First-principles data

1. TiFe2Al [P4/mmm], (100) in-plane biaxial strain of -1.5%: WC density of states within about 0.2 eV of the Fermi level 1.231 states/eV per atom, mean Fermi velocity 1.965 10⁵ m/s, spin polarisation near the Fermi level -9.47 %, largest spin moment on one atom 0.071 μB
2. CrPt4Cu3 [I4/mmm]: BEEF-vdW density of states within about 0.2 eV of the Fermi level 0.614 states/eV per atom, spin polarisation near the Fermi level 22.88 %, largest spin moment on one atom 2.527 μB